Calculated properties

crystal, case, functional, remark, net spin on all the Co atoms [electrons], net spin on all the Si atoms [electrons]
diamond cubic Si, "Co_i defect, charge 0, spin 1/2, about D3d symmetry", PBEsol on HSE06 geometries, not HSE06's ground state; another electronic state than HSE06's; not a gapped ground state in this method, 0.41, 0.59